Calculations on FeNbNi₂ (I4/mmm) with r²SCAN+SOC yield an orbital magnetic moment of niobium with spins along c of -0.001 μB, an orbital moment per Nb atom (M ∥ a) of -0.002 μB and an orbital moment per Fe atom (M ∥ a) of 0.047 μB.

With r²SCAN+rVV10 shifted to the HSE06 gap, we obtain for C₁₈H₁₆CoN₆O₂S₂ (P1̄) a threshold energy for direct absorption of 10 per micrometer of 5.25 eV.

With HSE06+SOC, we obtain for holes in hexagonal elpasolite AlCs₂F₆Na (R3̄m) (remark: The holes are so heavy that they may hop rather than move in bands, which the calculation assumes) a Seebeck coefficient (1e+18 cm⁻³ doping, 600 K) of 875 μV/K, a Seebeck coefficient (1e+19 cm⁻³ doping, 600 K) of 676 μV/K, a Seebeck coefficient (1e+20 cm⁻³ doping, 600 K) of 478 μV/K and a Seebeck coefficient (1e+21 cm⁻³ doping, 600 K) of 283 μV/K.

With DFT-HSE06, we obtain for I-42d AgInS2(101) on I-42d ZnSnAs2(101), fit 2 (remark: this method missed its lab check) a valence-band edge of AgInS₂ above that of ZnSnAs₂ of -0.50 eV and a conduction-band edge of AgInS₂ above that of ZnSnAs₂ of 0.29 eV.